Relaxed structures from a DFT study of N on C's site at the Si core of the basal 90° Shockley partial in SiC (P63mc)

They can include metastable forms and reference structures, such as a clean host or a free molecule. Learned potentials proposed many of the starting structures, and made any amorphous part.

The defect in the dipole's cell (C447NSi448, charge -1), relaxed in r2SCAN:
896
Lattice="19.5304 -20.1947 -1.4829 17.7455 20.1947 1.5496 0 0 12.3107" pbc="T T T"
C 7.012 -2.98 -0.084
Si 5.334 -2.254 -0.101
Si 26.298 -2.081 -0.098
C 19.107 -17.968 -0.019
Si 20.903 -17.345 -0.026
C 20.986 -15.45 -0.005
C 15.699 -15.416 0.007
Si 17.469 -14.797 0.005
Si 22.778 -14.826 -0.002
C 17.504 -12.904 0.02
C 22.816 -12.922 0.02
Si 15.74 -12.271 0.023
Si 21.043 -12.286 0.021
Si 26.39 -12.315 0.04
C 10.429 -10.415 0.032
C 15.738 -10.392 0.037
C 21.053 -10.392 0.037
C 26.4 -10.401 0.042
Si 13.963 -9.779 0.038
Si 19.273 -9.758 0.038
Si 24.62 -9.749 0.039
C 8.648 -7.952 0.009
C 24.617 -7.838 0.046
C 29.975 -7.83 0.042
Si 10.421 -7.358 0.041
Si 26.402 -7.183 0.045
C 26.392 -5.274 0.039
C 31.815 -5.318 0.025
Si 6.936 -4.853 -0.031
Si 28.199 -4.596 0.023
C 33.737 -2.809 0.006
C 28.221 -2.676 -0.001
Si 31.963 -2.15 0
C 13.942 -7.899 0.052
C 19.25 -7.862 0.053
Si 15.697 -7.257 0.058
Si 21.024 -7.229 0.051
C 10.413 -5.508 0.061
C 15.645 -5.374 0.077
C 20.968 -5.338 0.065
Si 12.14 -4.819 0.081
Si 17.394 -4.725 0.076
Si 22.741 -4.693 0.061
C 12.084 -2.934 0.126
C 17.277 -2.833 0.094
C 22.619 -2.799 0.078
Si 15.482 -2.218 0.111
Si 20.796 -2.182 0.084
C 15.253 -0.333 0.139
C 20.562 -0.298 0.106
Si 18.764 0.326 0.108
Si 10.321 -2.408 0.153
Si 13.427 0.279 0.189
C 9.897 -0.575 0.449
N 27.279 0.144 0.439
C 8.309 -0.559 1.1
Si 7.891 -2.392 1.441
C 2.932 -0.318 1.42
Si 4.759 0.293 1.369
C 4.939 2.183 1.433
Si 6.778 2.767 1.438
Si 18.254 -17.329 1.527
C 23.658 -15.471 1.533
C 18.335 -15.437 1.541
Si 14.846 -14.762 1.55
Si 20.114 -14.81 1.539
Si 7.768 -7.351 1.542
C 7.78 -5.495 1.523
C 4.438 -2.875 1.451
C 25.4 -2.675 1.547
Si 2.714 -2.213 1.456
Si 34.672 -2.184 1.541
Si 29.226 -2.05 1.524
C 34.884 -0.289 1.515
C 29.736 -0.197 1.495
Si 36.685 0.335 1.517
Si 31.472 0.391 1.522
C 31.612 2.287 1.548
Si 33.375 2.89 1.544
C 6.821 4.675 1.492
C 8.637 7.217 1.55
C 12.208 9.776 1.546
Si 10.431 10.437 1.536
Si 15.776 10.409 1.549
C 15.801 12.311 1.53
C 21.1 12.285 1.536
Si 17.584 12.933 1.529
Si 22.872 12.887 1.538
Si 12.242 12.975 1.524
C 17.645 14.826 1.51
C 22.909 14.764 1.514
Si 14.098 15.487 1.508
Si 19.435 15.453 1.504
C 19.556 17.35 1.475
Si 17.811 17.997 1.48
C 14.865 -12.882 1.562
C 20.154 -12.911 1.557
C 25.489 -12.946 1.572
Si 13.095 -12.268 1.566
Si 18.386 -12.279 1.561
Si 23.714 -12.294 1.564
C 13.09 -10.402 1.576
C 18.39 -10.391 1.576
C 23.727 -10.39 1.576
Si 11.313 -9.807 1.574
Si 16.615 -9.762 1.579
Si 21.946 -9.75 1.576
Si 27.292 -9.747 1.584
C 11.302 -7.945 1.581
C 16.589 -7.872 1.594
C 21.934 -7.844 1.587
C 27.299 -7.823 1.584
Si 13.054 -7.298 1.594
Si 18.354 -7.239 1.594
Si 23.716 -7.197 1.584
Si 29.083 -7.175 1.583
C 13.02 -5.424 1.616
C 18.297 -5.352 1.61
C 23.682 -5.294 1.591
C 29.102 -5.252 1.573
Si 9.543 -4.918 1.602
Si 14.753 -4.752 1.621
Si 20.058 -4.709 1.607
Si 30.93 -4.663 1.565
Si 25.467 -4.607 1.566
C 14.651 -2.859 1.649
C 19.936 -2.817 1.622
C 31.018 -2.768 1.55
Si 18.129 -2.199 1.633
Si 23.53 -2.128 1.585
C 17.917 -0.314 1.649
C 23.29 -0.247 1.609
Si 21.449 0.351 1.623
C 10.509 2.084 1.644
C 15.935 2.203 1.639
C 21.242 2.239 1.627
Si 12.303 2.769 1.64
Si 17.699 2.839 1.626
Si 22.971 2.908 1.633
Si 28.183 3.045 1.583
C 12.236 4.672 1.598
C 17.612 4.729 1.603
C 22.913 4.786 1.617
C 28.186 4.888 1.577
Si 8.627 5.287 1.557
Si 14.02 5.332 1.596
Si 19.379 5.368 1.601
Si 24.666 5.431 1.606
Si 29.955 5.461 1.569
C 13.992 7.24 1.574
C 19.338 7.262 1.582
C 24.643 7.304 1.587
C 29.958 7.329 1.576
Si 12.205 7.864 1.565
Si 17.558 7.881 1.575
Si 22.869 7.896 1.584
Si 28.18 7.92 1.577
C 17.55 9.773 1.556
C 22.856 9.769 1.566
Si 21.089 10.398 1.557
Si 26.397 10.379 1.572
C 9.558 -3.088 1.664
Si 12.868 -2.26 1.674
Si 16.106 0.31 1.668
C 26.432 2.431 1.694
C 12.576 -0.377 1.755
Si 10.705 0.185 1.887
Si 26.863 0.665 2.019
Si 7.492 0.207 2.748
C 5.62 -0.36 2.88
Si 6.936 -4.853 3.047
C 7.012 -2.98 2.994
Si 5.334 -2.254 2.977
Si 2.073 0.322 2.969
Si 28.944 0.596 2.986
C 7.685 2.104 2.967
C 2.243 2.214 2.991
Si 4.056 2.826 2.981
Si 5.931 5.333 3.032
C 14.978 14.841 3.049
C 20.29 14.809 3.048
Si 22.071 15.422 3.044
Si 16.779 15.467 3.045
C 16.899 17.364 3.024
C 19.11 -17.968 3.063
Si 20.905 -17.344 3.054
C 20.987 -15.45 3.074
C 15.698 -15.418 3.085
Si 17.468 -14.797 3.084
Si 22.778 -14.826 3.076
C 17.503 -12.904 3.098
C 22.816 -12.921 3.098
Si 15.74 -12.271 3.104
Si 21.044 -12.283 3.098
Si 26.389 -12.313 3.117
C 10.429 -10.413 3.112
C 15.738 -10.392 3.116
C 21.054 -10.388 3.112
C 26.4 -10.397 3.119
Si 13.964 -9.777 3.118
Si 19.275 -9.756 3.116
Si 24.621 -9.742 3.115
C 8.648 -7.951 3.087
C 13.942 -7.899 3.131
C 19.254 -7.859 3.13
C 24.62 -7.825 3.123
C 29.977 -7.83 3.123
Si 10.421 -7.358 3.119
Si 15.697 -7.257 3.136
Si 21.029 -7.222 3.128
Si 26.403 -7.164 3.117
C 10.413 -5.508 3.14
C 20.978 -5.33 3.14
C 31.819 -5.32 3.108
C 26.39 -5.237 3.116
Si 22.752 -4.675 3.131
Si 28.19 -4.569 3.102
C 22.646 -2.777 3.135
C 33.749 -2.815 3.087
C 28.19 -2.592 3.082
Si 26.248 -2.057 3.13
Si 31.983 -2.149 3.079
C 32.291 -0.263 3.055
Si 34.064 0.351 3.067
C 34.222 2.243 3.08
C 29.063 2.453 3.109
Si 9.544 2.692 3.135
Si 30.804 2.975 3.093
C 9.528 4.626 3.114
C 14.934 4.711 3.141
C 20.274 4.743 3.144
C 30.833 4.843 3.103
Si 11.32 5.297 3.127
Si 16.709 5.355 3.137
Si 22.029 5.393 3.149
Si 27.3 5.476 3.12
C 11.311 7.219 3.105
C 16.67 7.254 3.117
C 21.993 7.278 3.128
C 27.295 7.336 3.119
Si 9.531 7.865 3.089
Si 14.885 7.874 3.11
Si 20.219 7.888 3.119
Si 25.519 7.913 3.125
C 9.538 9.786 3.076
C 14.883 9.773 3.091
C 20.206 9.772 3.099
C 25.51 9.775 3.113
Si 13.105 10.417 3.083
Si 18.438 10.406 3.092
Si 23.738 10.387 3.103
C 13.128 12.328 3.066
C 18.458 12.302 3.071
C 23.739 12.261 3.082
Si 14.92 12.946 3.065
Si 20.234 12.92 3.07
C 15.645 -5.374 3.155
Si 12.14 -4.82 3.159
Si 17.394 -4.725 3.153
C 12.083 -2.934 3.203
C 17.277 -2.834 3.17
Si 10.32 -2.408 3.231
Si 15.482 -2.218 3.188
Si 20.812 -2.18 3.152
C 15.252 -0.333 3.215
C 20.602 -0.297 3.166
Si 18.783 0.326 3.175
Si 24.08 0.387 3.189
C 13.243 2.171 3.191
C 18.603 2.218 3.167
C 23.865 2.278 3.17
Si 15.018 2.819 3.173
Si 20.356 2.854 3.163
Si 25.563 3.001 3.2
C 25.541 4.857 3.161
C 25.87 -0.214 3.299
Si 13.427 0.279 3.266
C 9.896 -0.575 3.527
C 8.309 -0.559 4.177
Si 4.759 0.293 4.448
C 4.438 -2.875 4.529
Si 7.891 -2.392 4.519
Si 2.714 -2.213 4.535
C 2.931 -0.317 4.5
C 29.688 -0.19 4.507
C 4.939 2.183 4.511
Si 6.778 2.767 4.516
C 18.008 19.893 4.539
Si 18.249 -17.331 4.606
C 23.659 -15.472 4.611
C 18.332 -15.439 4.619
Si 14.834 -14.775 4.626
Si 20.112 -14.811 4.617
C 14.859 -12.891 4.639
C 20.153 -12.911 4.634
C 25.489 -12.946 4.649
Si 13.091 -12.272 4.645
Si 18.385 -12.28 4.639
Si 23.714 -12.293 4.64
Si 7.768 -7.351 4.62
C 7.78 -5.495 4.601
C 29.099 -5.235 4.646
Si 30.929 -4.659 4.642
C 31.012 -2.76 4.624
Si 34.676 -2.185 4.622
Si 29.223 -2.044 4.6
C 34.897 -0.29 4.61
Si 36.691 0.334 4.603
Si 31.455 0.39 4.577
C 31.608 2.283 4.624
Si 33.375 2.887 4.623
Si 28.177 3.036 4.647
C 6.821 4.675 4.569
Si 8.627 5.287 4.634
Si 29.952 5.458 4.643
C 8.636 7.218 4.627
Si 12.204 7.865 4.642
C 12.208 9.777 4.624
C 17.55 9.773 4.634
C 22.856 9.771 4.645
Si 10.431 10.438 4.615
Si 15.776 10.409 4.627
Si 21.089 10.399 4.635
C 15.801 12.311 4.608
C 21.1 12.286 4.614
Si 17.585 12.933 4.607
Si 22.872 12.888 4.616
Si 12.244 12.974 4.604
C 17.646 14.826 4.588
C 22.909 14.765 4.592
Si 14.103 15.484 4.587
Si 19.436 15.453 4.582
C 19.557 17.35 4.553
Si 17.812 17.997 4.559
C 13.089 -10.405 4.655
C 18.39 -10.391 4.652
C 23.727 -10.388 4.651
Si 11.313 -9.809 4.654
Si 16.615 -9.762 4.657
Si 21.944 -9.75 4.653
Si 27.292 -9.744 4.659
C 11.302 -7.946 4.659
C 16.59 -7.872 4.672
C 21.931 -7.847 4.665
C 27.297 -7.816 4.657
Si 13.054 -7.299 4.672
Si 18.355 -7.239 4.672
Si 23.711 -7.201 4.663
Si 29.082 -7.168 4.656
C 13.019 -5.424 4.694
C 18.298 -5.352 4.686
C 23.671 -5.302 4.67
Si 9.543 -4.918 4.68
Si 14.753 -4.752 4.698
Si 20.06 -4.709 4.681
Si 25.454 -4.632 4.666
C 9.558 -3.088 4.742
C 14.65 -2.859 4.725
C 19.941 -2.816 4.69
C 25.366 -2.733 4.678
Si 18.131 -2.2 4.705
Si 23.503 -2.146 4.688
C 17.923 -0.314 4.715
C 23.243 -0.267 4.727
Si 16.108 0.31 4.74
Si 21.434 0.343 4.715
C 10.509 2.084 4.721
C 15.936 2.203 4.715
C 21.248 2.234 4.704
C 26.438 2.396 4.729
Si 12.303 2.769 4.718
Si 17.7 2.838 4.702
Si 22.988 2.879 4.709
C 12.236 4.672 4.675
C 17.612 4.728 4.68
C 22.919 4.767 4.689
C 28.181 4.883 4.651
Si 14.02 5.332 4.674
Si 19.378 5.367 4.678
Si 24.661 5.439 4.694
C 13.992 7.24 4.651
C 19.338 7.261 4.659
C 24.64 7.309 4.671
C 29.956 7.327 4.653
Si 17.558 7.881 4.653
Si 22.868 7.899 4.664
Si 28.18 7.923 4.659
Si 26.397 10.379 4.651
Si 12.868 -2.26 4.751
C 12.575 -0.378 4.832
Si 26.648 0.543 4.935
Si 10.705 0.185 4.965
Si 7.492 0.207 5.825
C 5.62 -0.36 5.957
Si 28.837 0.551 5.961
C 7.685 2.104 6.045
C 19.104 -17.969 6.142
Si 20.902 -17.345 6.132
Si 6.936 -4.853 6.125
C 7.012 -2.98 6.072
Si 5.334 -2.254 6.055
C 32.252 -0.262 6.129
Si 2.074 0.322 6.051
Si 34.043 0.35 6.145
C 2.243 2.213 6.071
Si 4.057 2.826 6.059
Si 5.931 5.333 6.11
C 13.129 12.327 6.146
C 18.458 12.301 6.15
Si 14.921 12.945 6.145
Si 20.235 12.919 6.149
C 14.98 14.84 6.129
C 20.29 14.809 6.126
Si 22.071 15.422 6.122
Si 16.78 15.466 6.124
C 16.901 17.363 6.104
C 20.985 -15.451 6.152
C 15.688 -15.424 6.162
Si 17.461 -14.802 6.161
Si 22.777 -14.827 6.153
C 17.5 -12.907 6.175
C 22.816 -12.922 6.174
Si 15.736 -12.276 6.18
Si 21.043 -12.285 6.175
Si 26.389 -12.314 6.194
C 10.429 -10.42 6.191
C 15.737 -10.396 6.193
C 21.053 -10.39 6.189
C 26.4 -10.399 6.195
Si 13.963 -9.78 6.196
Si 19.274 -9.758 6.194
Si 24.62 -9.746 6.193
C 8.649 -7.953 6.165
C 13.942 -7.901 6.209
C 19.251 -7.862 6.207
C 24.617 -7.831 6.2
C 29.975 -7.827 6.197
Si 10.421 -7.359 6.197
Si 15.697 -7.258 6.213
Si 21.024 -7.228 6.207
Si 26.402 -7.176 6.198
C 10.413 -5.508 6.217
C 15.645 -5.374 6.231
C 20.97 -5.337 6.218
C 26.386 -5.259 6.2
C 31.816 -5.318 6.185
Si 12.14 -4.819 6.237
Si 17.394 -4.726 6.229
Si 22.741 -4.689 6.214
Si 28.182 -4.574 6.181
C 17.277 -2.833 6.244
C 22.62 -2.797 6.222
C 33.74 -2.812 6.164
C 28.174 -2.601 6.158
Si 20.795 -2.184 6.233
Si 26.223 -2.073 6.243
Si 31.97 -2.149 6.159
C 20.568 -0.301 6.243
C 18.601 2.217 6.242
C 34.213 2.241 6.16
C 29.009 2.399 6.168
Si 9.545 2.692 6.213
Si 15.017 2.819 6.249
Si 20.355 2.853 6.239
Si 30.768 2.945 6.163
C 9.528 4.626 6.191
C 14.933 4.711 6.218
C 20.272 4.741 6.22
C 25.545 4.829 6.231
C 30.814 4.819 6.177
Si 11.32 5.297 6.205
Si 16.708 5.355 6.214
Si 22.03 5.382 6.223
Si 27.299 5.465 6.199
C 11.311 7.22 6.183
C 16.67 7.254 6.194
C 21.994 7.27 6.203
C 27.294 7.327 6.197
Si 9.53 7.866 6.167
Si 14.884 7.874 6.188
Si 20.219 7.885 6.196
Si 25.519 7.91 6.206
C 9.537 9.787 6.154
C 14.883 9.773 6.168
C 20.207 9.77 6.177
C 25.511 9.773 6.193
Si 13.106 10.417 6.161
Si 18.438 10.405 6.17
Si 23.739 10.387 6.181
C 23.74 12.261 6.16
C 12.084 -2.934 6.281
Si 10.321 -2.408 6.309
Si 15.482 -2.218 6.263
C 15.252 -0.333 6.288
Si 13.427 0.279 6.341
Si 18.767 0.324 6.252
Si 24.046 0.369 6.304
C 13.243 2.171 6.268
C 23.863 2.262 6.254
Si 25.572 2.961 6.271
C 25.841 -0.22 6.433
C 9.897 -0.575 6.604
C 8.309 -0.559 7.255
Si 4.76 0.293 7.526
C 4.439 -2.875 7.607
Si 7.891 -2.392 7.597
Si 2.715 -2.213 7.613
C 2.934 -0.318 7.578
C 29.595 -0.193 7.555
Si 31.387 0.387 7.641
C 4.94 2.183 7.589
Si 6.779 2.767 7.593
C 6.821 4.675 7.647
C 19.557 17.35 7.632
Si 17.812 17.996 7.638
C 18.009 19.893 7.624
Si 18.24 -17.334 7.682
C 23.658 -15.472 7.688
C 18.327 -15.442 7.696
Si 14.827 -14.781 7.705
Si 20.109 -14.813 7.694
C 14.856 -12.896 7.717
C 20.151 -12.914 7.711
C 25.489 -12.947 7.726
Si 13.088 -12.279 7.723
Si 18.383 -12.283 7.715
Si 23.713 -12.295 7.717
C 13.088 -10.41 7.732
C 18.389 -10.394 7.729
C 23.725 -10.392 7.728
Si 11.313 -9.811 7.73
Si 16.614 -9.764 7.734
Si 21.942 -9.755 7.731
Si 27.293 -9.751 7.736
C 11.303 -7.947 7.736
C 16.588 -7.874 7.748
C 21.927 -7.853 7.743
C 27.299 -7.83 7.733
Si 7.768 -7.352 7.697
Si 13.055 -7.299 7.749
Si 18.352 -7.241 7.749
Si 23.706 -7.212 7.743
Si 29.08 -7.173 7.734
C 7.781 -5.495 7.678
C 29.093 -5.241 7.722
Si 25.444 -4.657 7.747
Si 30.922 -4.659 7.72
C 30.995 -2.76 7.701
Si 34.667 -2.184 7.7
Si 29.194 -2.054 7.681
C 34.872 -0.29 7.69
Si 36.679 0.334 7.683
C 31.582 2.275 7.696
Si 33.355 2.881 7.698
Si 28.156 3.007 7.726
C 28.174 4.86 7.727
Si 8.627 5.287 7.712
Si 29.943 5.444 7.721
C 8.636 7.218 7.705
C 13.992 7.24 7.729
C 19.337 7.261 7.736
C 24.643 7.292 7.748
C 29.953 7.316 7.73
Si 12.204 7.865 7.72
Si 17.558 7.881 7.73
Si 22.871 7.892 7.739
Si 28.178 7.913 7.738
C 12.207 9.777 7.701
C 17.55 9.773 7.711
C 22.858 9.767 7.721
Si 10.43 10.438 7.691
Si 15.777 10.409 7.705
Si 21.09 10.397 7.713
Si 26.398 10.377 7.73
C 15.801 12.311 7.687
C 21.101 12.284 7.692
Si 17.585 12.933 7.685
Si 22.873 12.887 7.694
Si 12.243 12.975 7.681
C 17.646 14.826 7.667
C 22.909 14.764 7.67
Si 14.1 15.486 7.664
Si 19.436 15.453 7.661
C 13.02 -5.424 7.771
C 18.294 -5.354 7.764
C 23.662 -5.317 7.751
Si 9.543 -4.918 7.757
Si 14.754 -4.751 7.775
Si 20.054 -4.712 7.761
C 9.558 -3.088 7.819
C 14.652 -2.858 7.803
C 19.929 -2.82 7.77
C 25.339 -2.767 7.753
Si 12.869 -2.26 7.828
Si 18.124 -2.199 7.783
Si 23.477 -2.16 7.77
C 17.907 -0.315 7.792
C 23.177 -0.284 7.803
Si 16.101 0.31 7.817
Si 21.395 0.338 7.79
C 10.509 2.084 7.799
C 15.932 2.203 7.791
C 21.239 2.232 7.779
C 26.419 2.375 7.815
Si 12.303 2.769 7.795
Si 17.696 2.839 7.778
Si 22.984 2.874 7.791
C 12.236 4.672 7.753
C 17.61 4.729 7.756
C 22.917 4.762 7.765
Si 14.02 5.332 7.751
Si 19.376 5.367 7.754
Si 24.667 5.414 7.774
C 12.577 -0.377 7.909
Si 10.706 0.185 8.042
Si 26.576 0.525 8.086
Si 7.493 0.206 8.903
C 5.621 -0.36 9.035
C 7.012 -2.98 9.149
Si 5.335 -2.254 9.132
Si 2.074 0.321 9.126
Si 28.757 0.541 9.055
C 7.686 2.104 9.122
C 2.243 2.213 9.147
Si 4.056 2.826 9.136
C 19.104 -17.97 9.215
Si 20.901 -17.346 9.207
C 20.985 -15.452 9.228
C 15.687 -15.426 9.24
Si 17.46 -14.802 9.238
Si 22.777 -14.827 9.23
C 8.649 -7.954 9.242
Si 6.936 -4.854 9.202
C 33.73 -2.806 9.24
C 28.152 -2.613 9.24
Si 31.952 -2.151 9.235
C 32.184 -0.259 9.209
Si 34.007 0.35 9.223
C 34.198 2.239 9.235
C 28.996 2.38 9.245
Si 30.749 2.936 9.241
Si 5.931 5.332 9.187
Si 9.531 7.864 9.244
C 9.538 9.784 9.23
C 14.882 9.773 9.246
Si 13.105 10.417 9.238
Si 18.438 10.405 9.247
C 13.128 12.328 9.223
C 18.458 12.301 9.227
C 23.741 12.258 9.238
Si 14.92 12.946 9.222
Si 20.235 12.919 9.226
C 14.977 14.842 9.207
C 20.291 14.808 9.204
Si 22.071 15.422 9.2
Si 16.778 15.467 9.202
C 16.896 17.365 9.182
C 17.5 -12.908 9.252
C 22.816 -12.923 9.252
Si 15.736 -12.276 9.257
Si 21.042 -12.288 9.252
Si 26.39 -12.316 9.272
C 10.429 -10.42 9.266
C 15.737 -10.396 9.27
C 21.051 -10.394 9.266
C 26.4 -10.402 9.274
Si 13.963 -9.78 9.272
Si 19.272 -9.76 9.271
Si 24.619 -9.752 9.271
C 13.942 -7.9 9.286
C 19.248 -7.864 9.285
C 24.614 -7.841 9.279
C 29.976 -7.833 9.272
Si 10.421 -7.359 9.274
Si 15.697 -7.258 9.29
Si 21.02 -7.233 9.285
Si 26.403 -7.193 9.274
C 10.413 -5.509 9.294
C 15.645 -5.374 9.31
C 20.963 -5.342 9.296
C 26.386 -5.289 9.271
C 31.813 -5.316 9.261
Si 12.14 -4.819 9.314
Si 17.393 -4.726 9.308
Si 22.735 -4.7 9.296
Si 28.173 -4.585 9.261
C 17.277 -2.833 9.325
C 22.603 -2.807 9.303
Si 15.482 -2.217 9.343
Si 20.784 -2.185 9.311
Si 26.168 -2.105 9.318
C 20.536 -0.303 9.319
Si 18.751 0.324 9.329
C 13.243 2.171 9.346
C 18.593 2.218 9.318
C 23.846 2.254 9.336
Si 9.545 2.692 9.291
Si 15.017 2.818 9.328
Si 20.346 2.854 9.313
C 9.528 4.625 9.269
C 14.934 4.711 9.296
C 20.269 4.743 9.296
C 25.544 4.801 9.318
C 30.807 4.811 9.256
Si 11.321 5.296 9.283
Si 16.708 5.354 9.292
Si 22.026 5.39 9.294
Si 27.298 5.438 9.284
C 11.311 7.219 9.261
C 16.67 7.254 9.272
C 21.992 7.275 9.277
C 27.295 7.31 9.276
Si 14.885 7.873 9.265
Si 20.218 7.886 9.272
Si 25.521 7.902 9.282
C 20.207 9.771 9.254
C 25.513 9.768 9.269
Si 23.74 10.383 9.258
C 12.085 -2.934 9.358
Si 10.321 -2.408 9.386
C 15.252 -0.332 9.369
Si 13.427 0.279 9.421
Si 23.978 0.352 9.364
Si 25.576 2.916 9.382
C 25.718 -0.278 9.517
C 9.897 -0.575 9.682
C 8.31 -0.559 10.333
Si 4.76 0.292 10.602
C 4.438 -2.875 10.684
Si 7.891 -2.392 10.674
Si 2.714 -2.213 10.69
C 2.933 -0.318 10.654
C 29.45 -0.172 10.704
Si 31.336 0.395 10.739
C 4.94 2.183 10.666
Si 6.779 2.767 10.671
C 6.821 4.675 10.725
C 17.645 14.826 10.744
C 22.91 14.763 10.747
Si 14.096 15.488 10.741
Si 19.436 15.453 10.738
C 19.556 17.35 10.709
Si 17.811 17.996 10.715
C 18.009 19.892 10.696
Si 18.245 -17.332 10.756
C 23.658 -15.472 10.765
C 18.331 -15.44 10.772
Si 14.834 -14.774 10.783
Si 20.112 -14.812 10.771
C 14.859 -12.891 10.795
C 20.153 -12.913 10.789
C 25.489 -12.948 10.805
Si 13.091 -12.275 10.796
Si 18.385 -12.281 10.793
Si 23.713 -12.296 10.796
C 13.089 -10.406 10.807
C 18.39 -10.393 10.807
C 23.725 -10.393 10.808
Si 11.313 -9.809 10.806
Si 16.614 -9.763 10.811
Si 21.939 -9.76 10.809
Si 27.292 -9.751 10.816
C 11.303 -7.946 10.813
C 16.589 -7.873 10.826
C 21.92 -7.863 10.82
C 27.298 -7.83 10.815
Si 7.768 -7.352 10.774
Si 13.054 -7.298 10.826
Si 18.353 -7.241 10.827
Si 23.698 -7.226 10.821
Si 29.082 -7.179 10.808
C 7.781 -5.495 10.755
C 13.02 -5.424 10.849
C 18.294 -5.354 10.843
C 23.645 -5.345 10.831
C 29.099 -5.258 10.793
Si 9.543 -4.919 10.835
Si 20.055 -4.711 10.841
Si 25.428 -4.702 10.808
Si 30.919 -4.657 10.795
C 25.298 -2.864 10.791
C 30.991 -2.75 10.775
Si 23.473 -2.169 10.844
Si 34.666 -2.184 10.774
Si 29.176 -2.065 10.769
C 34.875 -0.29 10.751
Si 36.68 0.334 10.751
C 31.572 2.277 10.777
Si 28.133 2.935 10.821
Si 33.35 2.879 10.776
C 12.237 4.672 10.831
C 17.611 4.729 10.835
C 22.908 4.782 10.834
C 28.171 4.82 10.813
Si 8.627 5.286 10.79
Si 14.02 5.332 10.829
Si 19.377 5.368 10.832
Si 24.665 5.419 10.845
Si 29.935 5.429 10.802
C 8.637 7.217 10.782
C 13.992 7.239 10.807
C 19.338 7.262 10.814
C 24.642 7.295 10.823
C 29.95 7.308 10.809
Si 12.205 7.864 10.798
Si 17.558 7.881 10.808
Si 22.87 7.892 10.815
Si 28.178 7.912 10.812
C 12.208 9.776 10.779
C 17.55 9.773 10.789
C 22.857 9.767 10.799
Si 10.431 10.435 10.768
Si 15.776 10.409 10.782
Si 21.09 10.397 10.79
Si 26.398 10.376 10.805
C 15.801 12.311 10.764
C 21.101 12.284 10.769
Si 17.585 12.933 10.762
Si 22.873 12.886 10.771
Si 12.241 12.975 10.758
Si 14.753 -4.751 10.854
C 9.558 -3.088 10.897
C 14.652 -2.858 10.881
C 19.931 -2.818 10.856
Si 12.869 -2.26 10.906
Si 18.126 -2.198 10.866
C 17.912 -0.313 10.88
C 23.117 -0.291 10.866
Si 16.103 0.31 10.9
Si 21.37 0.336 10.861
C 10.509 2.084 10.877
C 15.933 2.203 10.871
C 21.226 2.234 10.853
C 26.424 2.246 10.914
Si 12.303 2.769 10.873
Si 17.697 2.839 10.858
Si 22.96 2.904 10.854
C 12.577 -0.377 10.988
Si 10.706 0.185 11.12
Si 26.11 0.211 11.391
Si 7.493 0.206 11.981
C 5.621 -0.36 12.112
Si 2.073 0.321 12.201
C 7.686 2.104 12.2
C 2.243 2.213 12.223
Si 4.056 2.826 12.213
C 32.227 -0.258 12.262
Si 34.029 0.351 12.284
Si 24.005 0.482 12.324
C 34.208 2.241 12.308
Si 30.77 2.949 12.329
C 9.528 4.625 12.347
C 30.817 4.821 12.339
Si 5.931 5.332 12.265
Si 27.299 5.453 12.348
C 11.311 7.219 12.338
C 16.671 7.254 12.35
C 27.296 7.321 12.349
Si 9.532 7.864 12.322
Si 14.885 7.873 12.343
C 9.539 9.784 12.308
C 14.882 9.773 12.324
C 20.207 9.771 12.332
C 25.512 9.772 12.345
Si 13.105 10.417 12.316
Si 18.438 10.406 12.325
Si 23.739 10.384 12.335
C 13.128 12.328 12.299
C 18.458 12.301 12.304
C 23.74 12.259 12.315
Si 14.919 12.947 12.299
Si 20.235 12.919 12.304
C 14.976 14.843 12.282
C 20.29 14.808 12.281
Si 22.071 15.422 12.277
Si 16.778 15.467 12.279
C 16.895 17.365 12.257
Si 28.885 0.537 12.352
C 13.243 2.171 12.425
C 18.597 2.219 12.401
C 23.809 2.346 12.402
C 29.025 2.387 12.353
Si 9.545 2.692 12.368
Si 15.018 2.819 12.406
Si 20.351 2.855 12.394
Si 25.576 2.934 12.413
C 14.934 4.711 12.374
C 20.271 4.743 12.376
C 25.548 4.817 12.386
Si 11.321 5.296 12.36
Si 16.709 5.355 12.37
Si 22.027 5.39 12.376
C 21.993 7.275 12.358
Si 20.219 7.887 12.351
Si 25.521 7.908 12.356
C 18.008 19.892 13.769
